Computed values

Formula  System  Functional  Remark  Result
O3 adsorbed on bare Si0.5Ge0.5(100), with buckled dimers (p(2×2))  coverage 0.82 per nm², intact  r2SCAN+rVV10  one random arrangement of the alloy; at best metastable, as a reacted form is lower in r2SCAN+rVV10  net atoms-in-molecules (Bader) charge on the adsorbate -1.48 e; adsorption-induced vacuum level shift 0.50 eV
MeSH adsorbed on α-cristobalite SiO2(101) with 2.4 OSiMe3 and 2.4 OH per nm²  coverage 0.61 per nm², intact  r2SCAN+rVV10  distant slab atoms move, so it may depend on the cell's size; one of several forms of this termination  net atoms-in-molecules (Bader) charge on the adsorbate 0.05 e; adsorption-induced vacuum level shift -0.14 eV
H2O adsorbed on TiN(111) terminated by a NH monolayer that continues the N sublattice  coverage 1.08 per nm², intact  r2SCAN+rVV10  an idealized termination  net atoms-in-molecules (Bader) charge on the adsorbate -0.02 e; Φ(with adsorbate) − Φ(without adsorbate) 0.37 eV
CH3CH_ads on ruthenium (0001)  -  rev-vdW-DF2  -  net QTAIM charge on the adsorbate -0.37 e; work function change upon adsorption at one adsorbate per 1.02 nm² -0.43 eV; highest-frequency harmonic mode of the adsorbate 3008 1/cm
Ti(NMe2)4 adsorbed on bare C54-TiSi2(001)  coverage 0.64 per nm², intact  r2SCAN+rVV10  partly dissociated, with a bond stretched by over 18%; the thin slab distorts; the surface is metastable, as it has a lower form  net atoms-in-molecules (Bader) charge on the adsorbate -0.43 e; Φ(with adsorbate) − Φ(without adsorbate) -0.62 eV
SiI adsorbed on the Si-terminated NiSi2(111) surface  -  rev-vdW-DF2  -  net QTAIM charge on the adsorbate -0.05 e; work function change upon adsorption at one adsorbate per 1.15 nm² -0.07 eV; highest-frequency harmonic mode of the adsorbate 272 1/cm
Al/Ni-terminated NiAl(110) with adsorbed CH3NC(CH3)NC  -  rev-vdW-DF2  -  net QTAIM charge on the adsorbate -1.51 e; work function change upon adsorption at one adsorbate per 0.94 nm² -0.82 eV; highest-frequency harmonic mode of the adsorbate 3063 1/cm
SiMe3F adsorbed on fluorinated monoclinic HfO2(-111), with 18.3 F per nm²  coverage 0.76 per nm², intact  r2SCAN+rVV10  the surface is metastable, as it has a lower form; a bond of the surface opens  net atoms-in-molecules (Bader) charge on the adsorbate 0.08 e; adsorption-induced vacuum level shift -0.82 eV
atomic N adsorbed on Rh(111) precovered with 2.0 CN per nm²  1.01 nm² cell  rev-vdW-DF2  -  net QTAIM charge on the adsorbate -0.67 e; change in surface work function after adsorption 0.09 eV; highest-frequency harmonic mode of the adsorbate 525 1/cm
BH3 adsorbed on the amorphous Al2O3 surface carrying 7.2 OH per square nanometre  coverage 0.90 per nm², intact  r2SCAN+rVV10  one small patch, and a learned potential made the glass; the surface is metastable, as it has a lower form; a bond of the surface opens  net atoms-in-molecules (Bader) charge on the adsorbate -0.04 e; adsorption-induced vacuum level shift 0.15 eV
ClF3 adsorbed on hydroxylated anatase TiO2(001), with 4.7 terminal OH per nm²  coverage 0.78 per nm², intact  r2SCAN+rVV10  partly dissociated, with a bond stretched by over 18%; the real surface's reconstruction is left out  net atoms-in-molecules (Bader) charge on the adsorbate -0.46 e; adsorption-induced vacuum level shift 0.13 eV
pyrrole adsorbed on bare Cu(111)  coverage 1.14 per nm², intact  r2SCAN+rVV10  -  net atoms-in-molecules (Bader) charge on the adsorbate 0.11 e; Φ(with adsorbate) − Φ(without adsorbate) -1.08 eV
N atom adsorbed on PtSi(011), Si-terminated, in the setting with b < a < c  -  rev-vdW-DF2  the surface itself rearranges  net QTAIM charge on the adsorbate -1.92 e; work function change upon adsorption at one adsorbate per 1.58 nm² 0.19 eV; highest-frequency harmonic mode of the adsorbate 679 1/cm
CoCl adsorbed on the Si-terminated CoSi2(111) surface  -  rev-vdW-DF2  -  net QTAIM charge on the adsorbate -0.69 e; work function change upon adsorption at one adsorbate per 1.12 nm² 0.07 eV; highest-frequency harmonic mode of the adsorbate 288 1/cm
SiF adsorbed on the Si-terminated Mo3Si(110) surface  -  rev-vdW-DF2  -  net QTAIM charge on the adsorbate -0.19 e; work function change upon adsorption at one adsorbate per 1.35 nm² 0.27 eV; highest-frequency harmonic mode of the adsorbate 851 1/cm
InCl3 on Si(100)-(2×1) where every dimer carries one OH on one atom and one H on the other, the OH always on the same side of the row  coverage 0.85 per nm², intact  r2SCAN+rVV10  -  net atoms-in-molecules (Bader) charge on the adsorbate -0.08 e; adsorption-induced vacuum level shift 0.77 eV